Calculated properties

the 180° domain wall on (10-10) in wurtzite Al0.833Mg0.083Zr0.083N, the zigzag inversion boundary IDB*, one random arrangement of 216 sites by r2SCAN+rVV10 (remark: not checked against measurements) → domain wall energy density 210 mJ/m²
(11-20)-plane 180° domain wall of wz-ZnSe, the armchair inversion boundary by r2SCAN meta-GGA (remark: not checked against measurements) → domain wall energy density 159.3 mJ/m², Peierls barrier of the domain wall per unit area 123.8 mJ/m², ΔP (across the wall) 115.3 μC/cm2
(10-10)-plane 180° domain wall of wz-InN, the zigzag inversion boundary IDB*, at -4% biaxial strain across the polar axis by r2SCAN meta-GGA (remark: not checked against measurements; one structure has almost no gap) → domain wall energy density 255.1 mJ/m², Peierls barrier of the domain wall per unit area 564.5 mJ/m²
(010) 180° DW in polar Pca21-phase ZrO2, with the tetragonal pattern reversed and the polar layers shifted by half a cell, at +2% biaxial strain across the polar axis by r2SCAN meta-GGA (remark: not checked against measurements; the cell's two walls may interact) → domain wall energy density 249.7 mJ/m², domain-wall migration barrier for a one-step shift of the whole wall, with O staying in its cation tetrahedron 274.8 mJ/m²
(10-10)-plane 180° domain wall of wz-SiC, the zigzag inversion boundary IDB*, at -4% biaxial strain across the polar axis by HSE06 on r2SCAN+rVV10 geometries (remark: not checked against measurements) → domain wall energy density 579.5 mJ/m²
(11-20)-plane 180° domain wall of wz-CuI, the armchair inversion boundary, at +3% biaxial strain across the polar axis by HSE06 on r2SCAN+rVV10 geometries (remark: not checked against measurements) → domain wall energy density 79 mJ/m², Peierls barrier of the domain wall per unit area 25.3 mJ/m²
(010) 180° DW in polar Pca21-phase Hf0.5Zr0.5O2, with the tetragonal pattern reversed and the polar layers shifted by half a cell, cations ordered in planes that alternate along c, at -3% biaxial strain across the polar axis by DFT (PBEsol) (remark: not checked against measurements; the cell's two walls differ) → domain wall energy density 236.3 mJ/m², domain-wall migration barrier for a one-step shift of the whole wall, with O staying in its cation tetrahedron 290.3 mJ/m²
(010) 180° DW in polar Pca21-phase Hf0.375Zr0.625O2, with the tetragonal pattern reversed and the polar layers in register, which is locally Pbca, one random arrangement of 168 sites by HSE06 on r2SCAN+rVV10 geometries (remark: not checked against measurements) → domain wall energy density 0.0 mJ/m², mean barrier for the wall to move one step, held flat (with oxygen crossing the cation plane) 264 mJ/m²
the 180° domain wall on (010) in polar orthorhombic (Pca21) HfO2, with the tetragonal pattern reversed and the polar layers in register, which is locally Pbca, strained across the polar axis by -3% along a and 0% along b by LDA on r2SCAN+rVV10 geometries (remark: not checked against measurements) → domain wall energy density -53.8 mJ/m², domain-wall migration barrier for a one-step shift of the whole wall, with O staying in its cation tetrahedron 433.5 mJ/m²
180° DW on (100) in tetragonal BaTiO3, at -1.5% biaxial strain across the polar axis by LDA on r2SCAN+rVV10 geometries (remark: not checked against measurements) → domain wall energy density 19.8 mJ/m²
(010) 180° DW in polar Pca21-phase Hf0.964Si0.036O2, with the tetragonal pattern reversed and the polar layers in register, which is locally Pbca, one random arrangement of 168 sites by PBEsol on r2SCAN+rVV10 geometries (remark: not checked against measurements; a lower form on the path isn't counted) → domain wall energy density -18 mJ/m²
(10-10)-plane 180° domain wall of wz-AlP, the zigzag inversion boundary IDB*, at +3% biaxial strain across the polar axis by r2SCAN meta-GGA (remark: not checked against measurements) → domain wall energy density 161 mJ/m², Peierls barrier of the domain wall per unit area 390.4 mJ/m², ΔP (across the wall) 172.9 μC/cm2